Computed values

[r²SCAN] ThPd in Pnma, Pt substituting for Pd, 1 in 16: DOS near EF (about ±0.4 eV) = 0.823 states/eV per atom
[GGA-PBEsol] karrooite (MgTi2O5) in Cmcm, No. 63, (001) surface, 10.1 Å thick film: IP = 6.17 eV
[SevenNet-l3i5 (machine-learned potential)] SnPtSSe3 in P3m1, neutral Sn-on-S antisite, 24-atom cell, from the pure elements (remark: doubtful: it includes the strain energy of another functional's geometry): E_form = 1.30 eV
[r²SCAN] Zn3CdO4 in Pm-3m, No. 221: B0 = 178 GPa